Simulation summary

CH3OH adsorbed on Ru(10-15) precovered with 1.2 dmbd per nm² (1.69 nm² cell, dmbd: 2,3-dimethylbutadiene) was studied in optB88-vdW//rev-vdW-DF2 (remark: the same calculation in rev-vdW-DF2 missed its lab check on clean surfaces; the clean surface's cell may differ in width), where its change in adsorption energy relative to the clean surface (positive = weaker binding) equals 0.05 eV.

Within RPBE//r2SCAN+rVV10, the reaction O-Zr(NEtMe)3* → O-ZrH(NEtMe)2* + MeN=CHMe (β-hydride elimination; following O-H* + Zr(NEtMe)4 → O-Zr(NEtMe)3* + HNEtMe; the grafted Zr is bonded to one O and one OH of the surface) on α-cristobalite SiO2(101) at a hydroxyl coverage of 4.9 nm⁻² (one OH per silanol Si) (1.63 nm² cell) (remark: not checked against measurements) is found to have a barrier height ΔE‡ of 1.47 eV, a reverse barrier height measured from the adsorbed product state of 0.49 eV and a largest energy rise from any state to any later state along the reaction coordinate, including product desorption of 1.47 eV.

gaseous MnH(CO) (name: carbonylhydridomanganese) was studied in G0W0@ωB97X-D3(BJ)//ωB97X-D3(BJ) (remark: not checked against measurements), where its vertical ionization energy from occupied level 13 (counted from the HOMO, degenerate levels as one) equals 34.5 eV.

a free-standing (011) slab of polar orthorhombic (Pca21) ZrO2 with 6 cation layers (polar axis c, bare) was studied in r2SCAN+rVV10 (remark: not checked against measurements; it may have no barrier to the lower form; only metastable), where its ECoN in cation layer 1 (numbered from the positive face of the polarization) equals 4.5, its ECoN in cation layer 2 (numbered from the positive face of the polarization) equals 6.2, its ECoN in cation layer 3 (numbered from the positive face of the polarization) equals 6.4, its ECoN in cation layer 4 (numbered from the positive face of the polarization) equals 6.6, its ECoN in cation layer 5 (numbered from the positive face of the polarization) equals 6.2 and its ECoN in cation layer 6 (numbered from the positive face of the polarization) equals 5.3.

Within LAK on r2SCAN geometries, an O atom (bonded to 1 In and 3 Zn; 2.97 Å from the defect) at two interstitial H from a split H2 (charge 0; as one H on metal and a hydroxyl; the metals nearest to either H are Zn at 1.7 Å, Zn at 1.7 Å, Zn at 2.3 Å, Zn at 2.4 Å and Zn at 2.6 Å) in amorphous In-Zn oxide (In:Zn = 1:5) (remark: such values missed their lab check; a learned potential made the glass) is found to have a ¹⁷O C_Q of -2.21 MHz.

A Cl atom (bonded to Ta, and to Hf of the surface; one of 2 alike) of intact adsorbed TaCl5 on bare m-HfO2(-111) surface (coverage 0.76 per nm²) was studied in HSE06 ΔSCF on r2SCAN+rVV10 geometries (remark: not checked against measurements), where its Cl 2p3/2 binding energy shift with respect to the mean Cl bonded to Ta in the free TaCl5 molecule (5 atoms) equals -1.99 eV.

An O atom (bonded to 2 In and 1 Ga; 2.48 Å from the defect) at interstitial H (charge -1; as a hydroxyl; nearest metals In at 2.4 Å, In at 2.5 Å, In at 2.5 Å, In at 2.9 Å and Ga at 3.2 Å) in a-In-Ga-O (cation ratio In:Ga = 2:1) was studied in LAK on r2SCAN geometries (remark: such values missed their lab check; a learned potential made the glass; it may ionize in a larger cell; metals trap two of the electrons, and in HSE06 such forms are almost never as stable as charge +1; includes a lasting rearrangement of the glass), where its ¹⁷O C_Q equals 5.37 MHz.

sphalerite-type AlN with Zn and Mo occupying 25% and 8.33% of the cation sublattice, respectively (stress-free, one quasi-random Al32Zn12Mo4N48 cell) was studied in DFT (r2SCAN) (remark: not checked against measurements; an electronic state is unsure; a structure has almost no gap, so the k-mesh may be too coarse), where its energy relative to the wurtzite-type (B4) structure equals -25.0 meV per formula unit.

the aqueous conversion of [Sn(H3SiO4)(OH)(H2O)2] (seesaw, singlet, ligand bound by 1 O, protonated at O ×3) to [Sn(H4SiO4)(OH)2(H2O)] (seesaw, singlet, ligand bound by 1 OH, protonated at O ×3 and coordinated O) (balanced by liquid water; ligand, in any protonation state: silicate) was studied in ωB97M-V/SMD//B3LYP-D4 with no outer waters (remark: not checked against measurements), where its standard Gibbs energy change at 25 °C equals 19.3 kJ mol⁻¹.

Fe on Hf's site in Hf [P63/mmc] was studied in optB86b-vdW on r2SCAN geometries (remark: not checked against measurements), where its Fe defect formation energy (reference: elemental bulk Fe) equals 1.02 eV.

Au on Si's site next to Bi on Si's site in diamond cubic Si [Fd-3m] (charge -1, spin 1/2, about C1 symmetry, nucleus: Si with 4 Si at 2.36 to 2.37 Å, 5.93 Å from the atom with the most spin) was studied in hybrid DFT (HSE06) (remark: the isotropic part lacks core polarization), where its ²⁹Si principal hyperfine coupling constant (smallest in magnitude) equals -14.3 MHz, its ²⁹Si principal hyperfine coupling constant (intermediate in magnitude) equals -15.6 MHz and its silicon-29 hyperfine interaction along the principal axis of strongest coupling equals -26.1 MHz.

Chromium at a substitutional site (Cr_{Ge}) in alpha-germanium (neutral, 2 unpaired electrons, 1e20 defects/cm³) was studied in PBEsol (partly with r2SCAN force constants) + T-matrix and Boltzmann transport (remark: the same calculation in r2SCAN missed its lab check; leaves out scattering by the defect's spin or reorientation; from a small supercell, whose images affect the defect strongly; the host's gap nearly or wholly closes in this functional; sensitive to a small gap between the defect's levels), where its phonon thermal conductivity at 200 K equals 42.3 W/mK, its phonon thermal conductivity at 400 K equals 23.6 W/mK and its phonon thermal conductivity at 600 K equals 16.2 W/mK.

Within r2SCAN ΔSCF on r2SCAN+rVV10 geometries, an N atom (in C4H13N2OSn; bonded to 2 C and Sn) of the adsorbed product of the step O-Sn(NMe2)3* + H2O → O-Sn(NMe2)2(OH)* + HNMe2 (earlier: Sn(NMe2)4 binds at O-H and loses NMe2 as HNMe2) on InGaZnO4 (amorphous, 6.9 surface OH per nm²) (coverage 0.86 per nm²) (remark: its lab check passed, but had no case like this; one small patch, and a learned potential made the glass; the surface is metastable, as it has a lower form; the product may have lower forms) is found to have a N 1s core-level binding energy (CLBE, from the surface's pre-adsorption vacuum level, aligned to one measured peak) of 402.04 eV.

An O atom (bonded to 1 Ga and 3 Zn; 3.28 Å from the defect) at an O vacancy holding one H (charge +1; as H on metal; the missing O was bonded to 1 Ga and 2 Zn; nearest metals Zn at 1.7 Å, Zn at 2.0 Å, Ga at 2.9 Å, Ga at 3.0 Å and Ga at 3.4 Å) in a-Ga-Zn-O (cation ratio Ga:Zn = 1:1) was studied in DFT (r2SCAN) (remark: not checked against measurements; a learned potential made the glass; without the cell's charged background, about 0.2 eV higher per unit of positive charge; with the core hole its sign may differ), where its O 1s binding energy shift without final-state effects, relative to the O average in the defect-free film equals 0.09 eV and its O 1s BE shift (initial state only, same atom, defective minus pristine) equals 0.14 eV.

Gold on the indium site (Au_{In}) in ordered In0.125Al0.875N [No. 8] (an ordered alloy) was studied in DD-RSH-CAM, where its distance between Au and its nearest neighbor N in the +2 charge state equals 2.02 Å, its Au off-site displacement, q = +2 equals 0.05 Å, its distance between Au and its nearest neighbor N in the +1 charge state equals 2.12 Å, its Au off-site displacement, q = +1 equals 0.02 Å, its distance between Au and its nearest neighbor N in the 0 charge state equals 2.11 Å and its Au off-site displacement, q = 0 equals 0.12 Å.

Within DFT (r2SCAN), the oxygen-sulfur pair (O_{N}–S_{N}) in c-boron nitride (charge 0, Cs symmetry, atom: the defect's O, with 3 B as neighbours) is found to have a highest single-atom vibrational wavenumber with all other atoms frozen of 807 cm^-1, a second-highest vibrational wavenumber from the single-atom partial Hessian (all other atoms frozen) of 751 cm^-1 and a lowest principal Einstein frequency of the atom with the rest of the lattice held fixed of 500 cm^-1.